When La₄S₂TeSeH₄ (space group C2/m) is calculated with r2SCAN, the hole effective mass mh* harmonically averaged over directions is 0.758 m_e, the Γ-point frequency of the computational cell's topmost phonon branch is 1061 cm^-1 and the ΔH_mix relative to La₂SSeH₂ (P3̄m1) and La₂STeH₂ (P3̄m1) is 11.12 meV/atom.

In the lab, ZnSiP2 (I-42d) shows a band gap of 2.14 eV (124 K, pseudodirect or indirect, weak, E perpendicular to c, possibly defect-related, absorption). When chalcopyrite ZnSiP2 (space group I-42d) is calculated with HSE06, the calculated electronic band gap is 2.00 eV.